Computed values

Task: estimate the r²SCAN result for InB$_4$Sb$_5$ (#160).
Answer: volume per atom 21.7 Å³ per atom